Simulation summary

We ran Boltzmann equation in r2SCAN+U on WMoO4 [Cmmm] (temperature: 100) and found that its mean width of the phonons, as a share of their frequency, at 100 K by the Boltzmann equation in r2SCAN+U is 0.09 % and its share of the lattice thermal conductivity that is tunnelling between modes at 100 K by the Boltzmann equation in r2SCAN+U is 0.02 %.
When CuO (cupric oxide) [C2/c] (temperature: 100) is calculated with Boltzmann equation in r2SCAN+U, the mean width of the phonons, as a share of their frequency, at 100 K by the Boltzmann equation in r2SCAN+U is 0.09 % and the share of the lattice thermal conductivity that is tunnelling between modes at 100 K by the Boltzmann equation in r2SCAN+U is 0.03 %.